Computed values

Nb₅V (space group Cmmm) by PBEsol → bulk modulus 181 GPa